Computed values

1. In4Al2PBi5 (P3m1): HSE mean atomic volume 34.0 Å³ per atom
2. ZnSr2Ge3 (Cm): GGA-PBEsol (remark: without LO-TO splitting) ω_max(Γ) 204 1/cm
3. InTaSeCl4 (C2): r2SCAN+SOC formation energy from the elements -1.27 eV per atom
4. MgNb2O6 (C2/m): r²SCAN density 4.557 g/cc, average nearest-neighbor distance 1.872 Å, unit-cell parameter a 9.841 Å, b-axis lattice constant 3.745 Å, c-axis length 6.685 Å, ∠(a, c) of the conventional cell 115.1 °; vs experiment: MgNb2O6 (magnocolumbite, Pbcn): density 4.99 g/cm³
5. Mo2Ta2C3 (R3m): r²SCAN electrical resistivity at 300 K 51.1 uOhm cm
6. Pt2RuNb (P4/mmm): GGA-PBEsol lowest q = 0 optical phonon frequency ν_opt (minus sign if imaginary) 112.0 1/cm, e-ph resistivity at room temperature (I ∥ ab) 20.36 uOhm cm, e-ph resistivity at room temperature (I ∥ c) 11.71 uOhm cm, electron-phonon mass enhancement parameter λ 0.321, 300 K electron mean free path 8.016 nm
7. MoV5 (C2/m): GGA-PBEsol (remark: without LO-TO splitting) ω_max(Γ) 270 1/cm
8. Au2PdSn (R3m): TM formation energy from the elements -0.08 eV per atom
9. CuNb7 (P4/mmm), at the lattice parameters of Nb7Au: GGA-PBEsol (remark: without LO-TO splitting) ω_max(Γ) 236 1/cm
10. zinc-blende ZnS (F-43m), +3% uniaxial strain along [110]: r²SCAN calculated E_g^dir 2.579 eV; vs experiment: unstrained ZnS (sphalerite, F-43m): band gap 3.54 eV (298 K)
11. Ti3TaNb4Si4 (C2/m): OFR2 (remark: doubtful: it includes the strain energy of another functional's geometry) NbTiSi–NbTaSi mixing energy (I4/mmm endmembers as reference) -6.973 meV per atom
12. MgPt2 (P-62m): r²SCAN electrical resistivity at 300 K 8.2 uOhm cm